DFT results

crystal & system & functional & remark & result \\
\hline
ZnEt2 adsorbed on amorphous InGaZnO4 with 6.9 OH per nm² & adsorbed as the whole molecule, 0.43 per square nanometre & r²SCAN+rVV10 & not checked against measurements; one small patch, and a learned potential made the glass; the surface is metastable, as it has a lower form & adsorption energy (negative if bound) -1.29 eV \\
MeOH adsorbed on Ir(111), with a quarter layer of O in fcc hollows (2×2) & coverage 0.98 per nm², intact & r²SCAN+rVV10 & not checked against measurements & adsorption energy (negative if bound) -1.07 eV \\
AlF adsorbed on the W (110) facet & - & optB88-vdW//rev-vdW-DF2 & the same calculation in rev-vdW-DF2 missed its lab check & adsorption energy (negative if bound) -2.57 eV; formation energy (against Al(s), HF(g) and H2(g)) -2.73 eV \\
Cl-precovered (8.2 nm⁻²), Al-terminated θ-CuAl2(001) with adsorbed AlCl3 & A = 1.46 nm² & RPBE//rev-vdW-DF2 & the same calculation in rev-vdW-DF2 missed its lab check on clean surfaces; the surface itself rearranges; the layer rearranges into a higher form than its reference, and a lower one may exist; an adsorbed state may be short-lived & adsorption energy (negative if bound) 1.31 eV; change in adsorption energy from the clean surface (positive if weaker) 2.44 eV \\
AlH2F on Al/Ni-terminated NiAl(110) & - & RPBE//rev-vdW-DF2 & the same calculation in rev-vdW-DF2 missed its lab check & adsorption energy (negative if bound) -1.41 eV; formation energy (against Al(s), HF(g) and H2(g)) -1.83 eV \\
Hf(NEtMe)4 adsorbed on bare Co(0001) & adsorbed as the whole molecule, 0.68 per square nanometre & rev-vdW-DF2 & the same calculation in r2SCAN+rVV10 missed its lab check & adsorption energy (negative if bound) -2.11 eV \\
ZrCp2Cl2 adsorbed on α-cristobalite SiO2(101) with 4.9 single silanols per nm² & adsorbed as the whole molecule, 0.61 per square nanometre & ωB97M-V//r²SCAN+rVV10 & the same calculation in r2SCAN+rVV10 missed its lab check & adsorption energy (negative if bound) -0.98 eV \\
acetone adsorbed on Si(100)-(2×1), with one Cl on each dimer atom & adsorbed as the whole molecule, 0.85 per square nanometre & HSE06-D3//r²SCAN+rVV10 & not checked against measurements; at best metastable, as a reacted form is lower in r2SCAN+rVV10 & adsorption energy (negative if bound) -0.27 eV \\
MoOBr2 adsorbed on the Mo (110) facet & - & RPBE//rev-vdW-DF2 & the same calculation in rev-vdW-DF2 missed its lab check; some starts fell apart, so it may be short-lived & adsorption energy (negative if bound) -3.31 eV; formation energy (against Mo(s), HBr(g), H2O(g) and H2(g)) -2.90 eV \\
EtSH adsorbed on bare monoclinic HfO2(001) & coverage 0.95 per nm², intact & r²SCAN+rVV10 & not checked against measurements; the surface is metastable, as it has a lower form; at best metastable, as a reacted form is lower in r2SCAN+rVV10 & adsorption energy (negative if bound) -1.28 eV \\
H2O2 on F- and NH-terminated β-Si3N4(0001) (6.0 and 6.0 per nm², respectively) & adsorbed as the whole molecule, 0.67 per square nanometre & HSE06-D3//r²SCAN+rVV10 & not checked against measurements & adsorption energy (negative if bound) -0.49 eV \\
AlEt3 adsorbed on Ru(0001), with a quarter layer of O in hcp hollows (2×2) & adsorbed as the whole molecule, 0.99 per square nanometre & r²SCAN+rVV10 & not checked against measurements; counts from the monomer, though the vapour can be largely dimers & adsorption energy (negative if bound) -2.59 eV \\